Computed values

rev-vdW-DF2 gives the band of the Si-H stretch of SiH bonded to Ge and two Si (one mode per cell) at the reacting site after the step H* + H* → H2(g) (at two bonded surface atoms (Ge-H and Ge-H)) on hydrogen-covered silicon (110) (1.3 nm² supercell) (remark: not checked against measurements; the product may have lower forms) an infrared intensity (per cell, field normal to the surface) of 11 km/mol.

PBEsol + a Boltzmann size-effect model predicts that α-Ti (P63/mmc, no. 194) ((10-10)-oriented single crystal, current in the (10-10) plane at 90° to [-12-10], completely diffuse boundary scattering at the surfaces) (remark: not checked against measurements; the lattice has imaginary phonons at 295 K in one or more functionals) has a square-wire resistivity at 295 K (5 nm wide) of 70.6 μΩ cm, a square-wire resistivity at 295 K (10 nm wide) of 58.5 μΩ cm and a square-wire resistivity at 295 K (20 nm wide) of 52.7 μΩ cm.